DFT (r2SCAN) run on Si (space group Fd-3m, cubic), substitutional Pt on the Si site at the interstitial-type Frank partial dislocation, Burgers vector 1/3⟨111⟩, line along ⟨110⟩, fault plane (111), core structure: 5/7 ring, with every atom fourfold, one defect per 15.4 Å of line finished: d_min(Pt–X) in bulk, X = any neighboring atom, charge state 0 = 2.33 Å, Lowdin charge of Pt, bulk defect in charge state 0 = 0.39 e, V_rel in bulk (charge state 0) = -2.2 Å3
harmonic transition-state theory on RPBE//rev-vdW-DF2 run on I atom transfer from adsorbed SiI3N(CH3)2 to the Si-terminated Mo3Si(110) surface, leaving SiI2N(CH3)2* (remark: an adsorbate has partly split; DFT didn't follow the whole path; the reactant is unbound in this method, so this means little) finished: decadic logarithm of the forward rate coefficient in s⁻¹ at 200 °C = 13.0, decadic logarithm of the forward rate coefficient in s⁻¹ at 300 °C = 13.1, decadic logarithm of the forward rate coefficient in s⁻¹ at 400 °C = 13.1
DFT (r2SCAN) run on InGaZnO4 (space group P2/m), vanadium (V, which isn't a vacancy) on Ga's site, with its cations ordered, in its lowest form at each charge (remark: not checked against measurements) finished: relaxation volume in charge state +2 with the Fermi level at the valence band maximum = 6.3 Å3, Ω_rel for q = +2 with E_F at the conduction-band minimum = 12.6 Å3, dΔE_f/dε for (001) in-plane biaxial strain (positive in tension), q = +2, ε_F = 0 at the VBM = 115 meV/%, strain sensitivity of the charged-state formation energy at the VBM, q = +2, uniaxial tensile stress along [100], signed per unit tensile strain = 16 meV/%
CCSD(T)//ωB97X-D3(BJ) run on gas-phase DEA reaction TiF4 + e⁻ → TiF3 + F⁻ (remark: not checked against measurements) finished: 0 K thermochemical limit for the reaction = 2.42 eV
B3LYP-D4/C-PCM with no outer waters run on monoanion [MoOCl(OH)3(H2O)]⁻ in water solution, spin doublet, distorted octahedral coordination finished: bond distance between Mo and Cl = 2.460 Å, bond length R(Mo–O_oxo) = 1.694 Å, length of the shortest Mo–OH bond = 1.959 Å, longest Mo–OH bond = 1.984 Å, Mo–OH2 bond length = 2.606 Å
PBE0-D3(BJ)//ωB97X-D3(BJ) run on the gas-phase ion-pair formation e⁻ + MnOBr2 → MnBr2⁺ + O⁻ + e⁻ (remark: not checked against measurements) finished: 0 K thermochemical limit for the reaction = 11.07 eV
PBEsol ΔSCF on r2SCAN+rVV10 geometries run on NiSi(010) (clean surface, Pnma indexing, b = shortest axis), C atom (bonded to H and 2 C, and to Ni of the surface; one of 2 alike) of intact adsorbed MgCp2, adsorbed at a surface density of 0.89 × 10¹⁴ per cm² (remark: its lab check passed, but had no case like this; the thin slab distorts; the surface is metastable, as it has a lower form; partly dissociated, with a bond stretched by over 18%; at best metastable, as a reacted form is lower) finished: C 1s binding energy (referenced to the Fermi level, calibrated to one measured line) = 284.30 eV
r2SCAN+rVV10 run on BF3 on alpha-cristobalite SiO2(101) bearing 4.9 surface Si-CH3 groups per nm², coverage 0.61 × 10¹⁴ cm⁻², molecular state finished: surface deformation energy = 0.11 eV, molecular deformation energy on adsorption = 0.04 eV, interaction energy of the strained adsorbate and surface in the distortion/interaction analysis = -0.43 eV, ΔE_c,nl on adsorption (nonlocal dispersion term) = -0.19 eV, zero-point vibrational energy difference upon adsorption = 0.02 eV, highest harmonic ν̃ of the adsorbate = 1442 cm⁻¹
transition-state theory on optB88-vdW//r2SCAN+rVV10 run on amorphous Si3N4 with 4.3 NH2 and 4.3 NH per nm², reaction [C4H10O3Si]H* + RuO4 → [C4H10O3Si]ORuO2(OH)* at a full inhibitor layer of butyltrihydroxysilane (bound by Si(nBu)(OH)3 + NH2* → SiC4H11O3* + NH3; 3.4 per nm²), 1.16 nm² cell, gas at 10 Pa (remark: not checked against measurements; its edge-sharing tetrahedra may be unusually reactive; one patch of a glass that a learned potential made; the slab has a lower form; with estimated vibrations) finished: log10 of the net turnover frequency in s⁻¹ at 150 °C, neglecting competing reactions = -3.7, log10 of the net turnover frequency in s⁻¹ at 250 °C, neglecting competing reactions = -2.9, log10 of the net turnover frequency in s⁻¹ at 350 °C, neglecting competing reactions = -3.2
HSE06-D3(BJ)//r2SCAN+rVV10 run on LaF3(0001) slab, reaction La(acac)3* → La vacancy + La(acac)3(g) at a top La atom (originally bonded to 9 F), lateral cell area of 1.33 nm² (remark: not checked against measurements; a state may be metastable) finished: ΔE_des of the etch product = 4.74 eV
PBEsol ΔSCF on r2SCAN+rVV10 geometries run on uncovered (111) face of CoSi2 with a terminal silicon–cobalt–silicon trilayer, C atom (bonded to 2 H, N and C; one of 4 alike) of intact adsorbed SiH2(NEt2)2, adsorbed at a surface density of 0.91 × 10¹⁴ per cm² (remark: not checked against measurements; partly dissociated, with a bond stretched by over 18%; at best metastable, as a reacted form is lower) finished: core-level C 1s binding-energy shift (relative to C bonded to 2 H, N and C in gaseous SiH2(NEt2)2, after adding the adsorbate-free surface's work function) = -0.58 eV
hybrid DFT (HSE06) run on 4H-SiC, molybdenum interstitial, net spin moment: 2 μB for charge +2, 1 μB for charge +1 (remark: the spin is unsure; such values missed their lab check) finished: emission FWHM at 0 K for electron capture in charge state +2 = 0.37 eV
LAK on r2SCAN geometries run on a-InZnO (In:Zn = 1:1), O atom (bonded to 2 In and 2 Zn; 3.93 Å from the defect) at interstitial H (charge -1; as H on metal; nearest metals In at 1.8 Å, Zn at 1.9 Å, In at 2.5 Å, In at 2.8 Å and Zn at 2.8 Å) (remark: such values missed their lab check; a learned potential made the glass; usually not the lowest form at this charge) finished: ¹⁷O quadrupole coupling constant (C_Q) = -1.46 MHz
r2SCAN-D4//ωB97X-D3(BJ) run on gas-phase reaction Hf(CH3O)(MeCp)2(CH3) + Si(NH2)4 → Hf(NHSi(NH2)3)(MeCp)2(CH3) + CH3OH, second reactant: a molecular model of an amino group; surface modeled: silicon nitride (remark: not checked against measurements) finished: ΔH_r(T = 298 K) = 61.7 kJ mol⁻¹
DFT (r2SCAN) run on NbC (space group Fm-3m), Nb migration by the vacancy mechanism, self-diffusion (remark: not checked against measurements; activation energies built on it missed their lab check) finished: 3D migration barrier = 4.95 eV
B2GP-PLYP-D3(BJ)//ωB97X-D3(BJ) run on electron-impact polar dissociation of PtCl gas to Cl⁻ + Pt⁺ (remark: not checked against measurements) finished: 0 K thermochemical limit for the reaction = 8.66 eV
DD-PBE0 on HSE06 geometries run on monoclinic HfO2, substitutional copper impurity at the hafnium site, charge +1, spin 1, about C1 symmetry, nucleus: Hf with 7 O at 2.03 to 2.32 Å, 2.32 Å from the atom with the most spin (remark: hardly checked against measurements for such a metal; a lower, rearranged state exists; the ground state is unsure; the isotropic part lacks core polarization) finished: ¹⁷⁷Hf Fermi contact hyperfine interaction = -15.3 MHz, dipolar ¹⁷⁷Hf hyperfine coupling constant T (A∥ = a_iso + 2T) = 0.32 MHz
r2SCAN-D4/SMD//B3LYP-D4 run on aqueous Y-O scission with HF2⁻ as the etching species (YCl2(H2O)-OY(OH)2(H2O) cluster for Y2O3), 3 extra explicit H2O, [etchant] = 1 M, incoming ligand coordinates to the metal first (remark: this method missed its lab check; the metal has fewer neighbors than in many solids, so may react far more easily than its film; the metal may hold too few waters; ωB97M-V's barriers on metals are below measured ones; forms with a further bridge, which can be much lower, were left out) finished: Gibbs energy of activation at 25 °C taken as the largest increase from the reactants or any preceding minimum = 45.7 kJ mol⁻¹, log10 of the per-bond transition state theory rate in s⁻¹ at 25 °C in 1 M etchant = 4.8
LAK on r2SCAN geometries run on amorphous In-Ga-Zn oxide (In:Ga:Zn = 2:2:1), Zn atom (bonded to 4 O at 1.94 to 2.12 Å), defect-free, quenched sample 2 (remark: such values missed their lab check; a learned potential made the glass) finished: ⁶⁷Zn NMR quadrupolar coupling parameter C_Q = -17.9 MHz
optB88-vdW//r2SCAN+rVV10 run on amorphous WO3 with 4.1 OH/nm² (model of the native oxide on W), bis(ethylcyclopentadienyl)ruthenium adsorbed on a full inhibitor layer of acetic acid (bound by AcOH + OH* → C2H3O2* + H2O; 3.4 per nm²), lateral cell area: 1.46 nm² (remark: not checked against measurements; may be too low, as electrons probably enter the slab's coarsely sampled conduction band; one patch of a glass that a learned potential made) finished: energy change on adsorption of the intact molecule (negative if bound) = -1.18 eV
optB88-vdW//rev-vdW-DF2 run on SiClOH adsorbed on Si-terminated tetragonal MoSi2(112) (remark: the same calculation in rev-vdW-DF2 missed its lab check) finished: formation energy ΔE_f with respect to gaseous H2O, SiH4, HCl and H2 = -2.31 eV
scalar-relativistic r2SCAN run on an isolated pair of neutral Ta and Os atoms, lowest electronic state found, spin-unrestricted finished: ⟨S²⟩ value at R = 1.6 Å = 0.76, ⟨S²⟩ value at R = 1.8 Å = 0.76, ⟨S²⟩ value at R = 2 Å = 0.77
hybrid DFT (HSE06) run on interstitial H near the interfaces of the HfO2/SiO2 stack on Si(001), 0.2 Å from interface 1 into the Si, upper Si(001)–SiO2 interface, q = +1: bonded to 2 Si, q = -1: bonded to 1 Si (remark: one site in one model; this method missed its lab check; includes rebonding) finished: E − E_v of Si for the vertical +1 → 0 transition = 1.09 eV, Franck-Condon relaxation energy in charge state 0 after the vertical transition from +1 = 0.37 eV, E − E_v of Si for the vertical 0 → +1 transition = 0.25 eV, Franck-Condon relaxation energy in charge state +1 after the vertical transition from 0 = 0.46 eV, offset ΔQ of the potential energy minima in the configuration coordinate diagram, +1/0 = 5.5 amu^½ Å
DFT (r2SCAN) run on MoC (space group P-6m2) finished: E_form = -0.20 eV per atom [experiment: formation enthalpy -8.4 kJ/mol (simple hexagonal, 298 K)]